Calculated properties

Compound, Symmetry, Theory, Result
BaSiTeO6, P-31c, r²SCAN, band gap Eg neglecting spin-orbit coupling (r2SCAN) 4.21 eV
BiMgTi(PO4)3, R3c, r²SCAN, closest P–O contact distance 1.50 Å; closest Ti–O contact distance 1.92 Å; closest Mg–O contact distance 2.12 Å; closest Bi–O contact distance 2.28 Å